Calculated properties

formula & space group & case & method & a_iso(¹⁴N) [MHz] & ¹⁴N anisotropic hyperfine constant b (A∥ = a + 2b) [MHz] & ¹⁴N NQCC [MHz] & Voronoi atomic spin population ρ [electrons] \\
\hline
beta-silicon nitride & P6_3/m & N-on-Si antisite defect (N_Si), charge -2, spin 1/2, about C1 symmetry, nucleus: N with 1 N at 1.42 Å and 2 Si at 1.75 to 1.78 Å, 1.42 Å from the atom with the most spin & PBEsol on HSE06 geometries & -0.96 & 7.67 & 3.84 & 0.153 \\